Computed values

Crystal & Symmetry & Theory & Result \\
\hline
Fe5Ni & P-3m1 & EAM (force field) & bulk modulus B0 118 GPa \\
As3BiIn3P & Amm2 & SevenNet-l3i5 (machine-learned potential) & cell volume per atom 30.3 A^3/atom \\